formula; case; method; remark; result
amorphous HfO2 with 6.7 OH per nm²; "reaction O-H* + HfI4 → O-HfI3* + HI at a full inhibitor layer of butanethiol (bound by BuSH + OH* → C4H9S* + H2O; 3.3 per nm²), less one molecule per cell,, 1.19 nm² cell"; ωB97M-V//r2SCAN+rVV10; "not checked against measurements; an unconfirmed saddle; one patch of a glass that a learned potential made"; "TS energy relative to separated reactants -1.04 eV; activation barrier relative to the adsorbed state 0.84 eV; shift of the transition-state energy by the inhibitor, inhibited less uninhibited surface, each at its best site 1.21 eV"
TiN (100), bare; "reaction Mo(cht)(CO)3 → Mo(cht)(CO)2* + CO* (Mo(cht)(CO)3 = tricarbonyl(cycloheptatriene)molybdenum) at a full inhibitor layer of butanethiol (bound by BuSH → C4H9S* + ½ H2; 5.6 per nm²), less one molecule per cell,, 1.78 nm² surface unit cell"; rev-vdW-DF2//r2SCAN+rVV10; "not checked against measurements; from a constrained structure, not a true saddle; the reference layer relaxed to a lower form"; "TS energy relative to separated reactants 4.01 eV; activation barrier relative to the adsorbed state 4.51 eV; shift of the transition-state energy by the inhibitor, inhibited less uninhibited surface, each at its best site 4.60 eV"
amorphous Si3N4 with 4.3 NH2 and 4.3 NH per nm²; "reaction [C5H7O2]* + HfCp2Me2 → Me* + [C5H7O2]Hf(C5H5)2Me (HfCp2Me2 = bis(cyclopentadienyl)dimethylhafnium) at a full inhibitor layer of acetylacetone (enol) (bound by Hacac + NH2* → C5H7O2* + NH3; 3.4 per nm²), 1.16 nm² cell"; rev-vdW-DF2//r2SCAN+rVV10; "not checked against measurements; from a constrained structure, not a true saddle; its edge-sharing tetrahedra may be unusually reactive; one patch of a glass that a learned potential made; the slab has a lower form"; "TS energy relative to separated reactants 4.51 eV; activation barrier relative to the adsorbed state 5.17 eV"
bare Cu(111); "reaction SiH2I2 → SiHI2* + H* at a full inhibitor layer of butanethiol (bound by BuSH → C4H9S* + ½ H2; 6.1 per nm²), 1.48 nm² cell"; rev-vdW-DF2//r2SCAN+rVV10; "not checked against measurements; a higher saddle may lie on the way; an unconfirmed saddle; other bonds change too; the inhibitors move aside, over an unknown barrier"; "TS energy relative to separated reactants 2.23 eV; activation barrier relative to the adsorbed state 2.52 eV; shift of the transition-state energy by the inhibitor, inhibited less uninhibited surface, each at its best site 3.00 eV"
Si44N62H26 model of a-SiN:H with 20% hydrogen content; reaction Si-H + H2S → Si-SH + H2 of one molecule with one Si-H bond, attack at Si bearing 1 H and 3 N, leaving H attached to 1 Si, at one 1.47 Å bond selected for a low-energy TS; rev-vdW-DF2 on r2SCAN+rVV10 geometries; "barely checked against measurements; the glass is a bond-switching model; other bonds change too; probably about 0.2 eV too low, to judge by coupled cluster on molecules"; "transition-state energy relative to the gas-phase molecule and pristine glass 1.30 eV; activation energy Ea from the lowest-energy pre-reaction state at the bond 2.05 eV"
amorphous SiO2 with 4.1×10¹⁴ OH/cm²; "reaction [C11H19O2]* + Mo(CO)6 → [C11H19O2]Mo(CO)5* + CO at a full inhibitor layer of 2,2,6,6-tetramethyl-3,5-heptanedione (enol) (bound by Hthd + OH* → C11H19O2* + H2O; 1.4 per nm²), less one molecule per cell,, 1.45 nm² surface unit cell"; r2SCAN+rVV10; "not checked against measurements; from a constrained structure, not a true saddle; one patch of a glass that a learned potential made; the slab has a lower form"; "TS energy relative to separated reactants 1.84 eV; activation barrier relative to the adsorbed state 2.68 eV"
clean W(110); "reaction [CH3O3S]* + MoCl5 → Cl* + [CH3O3S]MoCl4* at a full inhibitor layer of methanesulfonic acid (bound by MeSO3H → CH3SO3* + ½ H2; 6.1 per nm²), less one molecule per cell,, 1.48 nm² surface unit cell"; rev-vdW-DF2//r2SCAN+rVV10; "not checked against measurements; the reference layer relaxed to a lower form"; "TS energy relative to separated reactants 0.34 eV; activation barrier relative to the adsorbed state 2.21 eV; E(adsorbed products) − E(separated reactants) -0.15 eV"
fluorine-doped silicate glass (SiOF) with 7 at% F (Si36F8O68 supercell); reaction Si-F + H2O → Si-OH + HF of one molecule with one Si-F bond, 3 typical bonds, averaged; r2SCAN+rVV10; "barely checked against measurements; the glass is a bond-switching model; probably about 0.2 eV too low, to judge by coupled cluster on molecules"; "transition-state energy relative to the gas-phase molecule and pristine glass 0.87 eV; activation energy Ea from the lowest-energy pre-reaction state at the bond 1.22 eV"